Computed values

tetragonal NaGaSiO₄ (space group I4̄) by LDA => lowest optical phonon at the zone centre (negative if imaginary) 127.0 cm⁻¹